Simulation summary

When C_O accompanied by added H near the interface of an a-SiO2 layer on a-InGaZnO4 (model #2) (distance from interface 1 into the amorphous InGaZnO4: 3.7 Å) is calculated with TASK (remark: one site in one model; a metastable level in HSE06; includes a wider rearrangement of the stack; the same calculation in HSE06 missed its lab check), the transition level above valence band of amorphous InGaZnO4 (+2/+1) is 1.28 eV.